Task: estimate the r2SCAN+rVV10 result for AgBiSe4Sn [Imma].
Answer: principal EFG component Vzz at the Sn site -6.13 ×10²¹ V/m² and Sn quadrupolar asymmetry parameter ηQ 0.29

Q: What does r2SCAN+U+rVV10 give for Cl6ScTlV [P-31c]?
A: The principal EFG component Vzz at the V site is 0.041 ×10²¹ V/m², the V quadrupolar asymmetry parameter ηQ is 0.00, the modulus of the vanadium nuclear quadrupole coupling e²Qq/h is 0.052 MHz, the highest pure quadrupole resonance frequency of vanadium is 0.011 MHz, the principal EFG component Vzz at the Cl site is -6.22 ×10²¹ V/m² and the Cl quadrupolar asymmetry parameter ηQ is 0.08.